single Zn_Ti substitutional defect in the first atomic layer of C54-TiSi2(131) with mixed Si/Ti termination, axis convention a < b < c; rev-vdW-DF2 (remark: this method missed its lab check on pure metals); substitution energy of Zn for Ti relative to bulk Zn and bulk Ti 1.00 eV; segregation energy ΔE_seg referenced to a like site 4.6 Å beneath the surface (negative values favour this site) -2.12 eV
Au at an W site in a-W39Si23N38, averaged over sites; DFT-r2SCAN (remark: not checked against measurements; a learned potential made the glass); substitution energy relative to bulk Au and bulk W 1.03 eV
Al-terminated NiAl(100) surface with one Al atom at 2.9 Å depth replaced by S; BEEF-vdW on rescaled rev-vdW-DF2 geometries (remark: the same calculation in rev-vdW-DF2 missed its lab check on pure metals; the clean slab may be magnetic; run without spin, though it may be magnetic); energy to replace one aluminum atom with sulfur, using gaseous H2S minus H2 as the source and solid aluminum as the sink 2.17 eV
I in place of one Si atom 4.5 Å below the Si-terminated hexagonal MoSi2(10-11) surface; rev-vdW-DF2 (remark: this method missed its lab check on pure metals); I-for-Si substitutional energy with μ(I) = E(HI, gas) − ½E(H2, gas) and μ(Si) = E(solid Si) per atom 4.22 eV
Pd in place of one Zr atom 1.1 Å below the Si-terminated ZrSi2(021) surface, axes c < a < b; r²SCAN+rVV10 on rescaled rev-vdW-DF2 geometries (remark: the same calculation in rev-vdW-DF2 missed its lab check on pure metals); substitution energy of Pd for Zr relative to bulk Pd and bulk Zr 1.91 eV; segregation energy ΔE_seg referenced to a like site 4.6 Å beneath the surface (negative values favour this site) -1.24 eV
Ga substituting for one Co atom in the top layer of Co/Si-terminated CoSi2(110); RPBE on rescaled rev-vdW-DF2 geometries (remark: the same calculation in rev-vdW-DF2 missed its lab check on pure metals); substitution energy of Ga for Co (Ga referenced to gas-phase GaH3 minus 3/2 H2, Co to ferromagnetic bulk Co) -0.56 eV; segregation energy ΔE_seg referenced to a like site 3.8 Å beneath the surface (negative values favour this site) -1.72 eV
Zr-doped ferromagnetic Ni(111) (one Ni site substituted, 4.0 Å below the surface); BEEF-vdW on rescaled rev-vdW-DF2 geometries (remark: the same calculation in rev-vdW-DF2 missed its lab check on pure metals); Zr-for-Ni substitutional energy E_subst (reference states: pure solid Zr, pure ferromagnetic solid Ni) -0.87 eV
Ir in place of one Al atom 1.1 Å below the Al-terminated Al3Ti(110) surface; BEEF-vdW on rescaled rev-vdW-DF2 geometries (remark: the same calculation in rev-vdW-DF2 missed its lab check on pure metals); substitution energy of Ir for Al relative to bulk Ir and bulk Al -0.54 eV; segregation energy ΔE_seg referenced to a like site 4.0 Å beneath the surface (negative values favour this site) -0.89 eV
In at an Ta site in a-TaC, averaged over sites; DFT-r2SCAN (remark: not checked against measurements; a learned potential made the glass); substitution energy relative to bulk In and bulk Ta 3.46 eV
Mo(100) with one Mo atom 1.4 Å below the surface replaced by Zr; rev-vdW-DF2 (remark: this method missed its lab check on pure metals); substitution energy of Zr for Mo relative to bulk Zr and bulk Mo -0.03 eV; segregation energy ΔE_seg referenced to a like site 4.6 Å beneath the surface (negative values favour this site) -0.18 eV
Br substituting for one Si atom in the top layer of Si/Ti-terminated TiSi(210), b shortest, a longest axis, Br relaxes away from the substitutional position; rev-vdW-DF2 (remark: this method missed its lab check on pure metals); Br-for-Si substitutional energy with μ(Br) = E(HBr, gas) − ½E(H2, gas) and μ(Si) = E(solid Si) per atom -0.60 eV; segregation energy ΔE_seg referenced to a like site 5.0 Å beneath the surface (negative values favour this site) -3.47 eV
Ru(10-11) with one Ru atom 4.4 Å below the surface replaced by F; rev-vdW-DF2 (remark: this method missed its lab check on pure metals); F-for-Ru substitutional energy with μ(F) = E(HF, gas) − ½E(H2, gas) and μ(Ru) = E(solid Ru) per atom 4.46 eV